DFT results

Q: What does r²SCAN+SOC give for MgTiIrPt (space group I-4m2)?
A: The density of states N(E) averaged over approximately EF ± 0.2 eV is 0.287 states/eV per atom and the mean carrier speed at the Fermi energy is 6.258 10⁵ m/s.